{"compound": "Fe4HfSi2", "space_group": "P4_2/mnm, no. 136", "method": "PBE", "calculated band gap on the k-point mesh, which may exceed the true gap (0 if below 0.1 eV) [eV]": 0.00}
{"compound": "CoP2O4", "space_group": "P4_2/mbc, no. 135", "method": "PBE+U", "calculated band gap on the k-point mesh, which may exceed the true gap (0 if below 0.1 eV) [eV]": 1.87}
{"compound": "Tl2CoSr2O6", "space_group": "Cmce, no. 64", "method": "PBE+U", "calculated band gap on the k-point mesh, which may exceed the true gap (0 if below 0.1 eV) [eV]": 0.00}
{"compound": "Mn2KCs2O4", "space_group": "Cmcm, no. 63", "method": "PBE+U", "calculated band gap on the k-point mesh, which may exceed the true gap (0 if below 0.1 eV) [eV]": 0.00}
{"compound": "Ba3Fe3Al2", "space_group": "P63/mmc", "method": "PBE", "calculated band gap on the k-point mesh, which may exceed the true gap (0 if below 0.1 eV) [eV]": 0.00}
{"compound": "Zn4CrSr2Ge", "space_group": "Cmcm, no. 63", "method": "PBE", "calculated band gap on the k-point mesh, which may exceed the true gap (0 if below 0.1 eV) [eV]": 0.00}
{"compound": "NiPb2Ge2O7", "space_group": "P2_12_12, no. 18", "method": "r²SCAN", "calculated band gap on the k-point mesh, which may exceed the true gap (0 if below 0.1 eV) [eV]": 1.81}
{"compound": "VCuRb4F8", "space_group": "P4/mmm, no. 123", "method": "r²SCAN", "calculated band gap on the k-point mesh, which may exceed the true gap (0 if below 0.1 eV) [eV]": 0.00}
{"compound": "CsLaMnO4", "space_group": "P4/nmm", "method": "r²SCAN", "calculated band gap on the k-point mesh, which may exceed the true gap (0 if below 0.1 eV) [eV]": 0.00}
{"compound": "Sn3FeRbO8", "space_group": "Cm, no. 8", "method": "r²SCAN", "calculated band gap on the k-point mesh, which may exceed the true gap (0 if below 0.1 eV) [eV]": 1.55}
{"compound": "NiNb4P", "space_group": "P4/mcc, no. 124", "method": "PBE", "calculated band gap on the k-point mesh, which may exceed the true gap (0 if below 0.1 eV) [eV]": 0.00}
{"compound": "Ba3V2O8", "space_group": "R-3m", "method": "r²SCAN", "calculated band gap on the k-point mesh, which may exceed the true gap (0 if below 0.1 eV) [eV]": 3.92}